Calculated properties

crystal & system & theory & remark & Bader charge of Ni [e] & total magnetic moment [Bohr magnetons] \\
\hline
interstitial Ni solute atom in hydrogenated amorphous silicon carbonitride SiCN:H (21% H) & charge +3, mean over cells' lowest sites & DFT-r2SCAN & the glass is a bond-switching model; the guest binds to a flaw of the glass in some cells; charge or spin leaves the guest in some cells & 0.42 & 1 \\